Simulation summary

According to PBE, ordered W0.5Mo0.5GeSi in C2/m has a density of states N(E) averaged over approximately EF ± 0.2 eV of 0.172 states/eV per atom.